Computed values

Task: estimate the HSE06 result for rhombohedral BiFe2ScO6 (No. 146).
Answer: electronic permittivity 5.82, refractive index 2.41, birefringence 0.099, reflectance below the gap 0.171 and electronic polarisability 17.2 Å³ per formula unit

Q: What does r2SCAN and HSE06 give for monoclinic CuF2 (P21/c)?
A: The electronic permittivity is 2.51, the ionic permittivity is 2.87, the refractive index is 1.58, the birefringence is 0.097, the reflectance below the gap is 0.051 and the electronic polarisability is 2.75 Å³ per formula unit.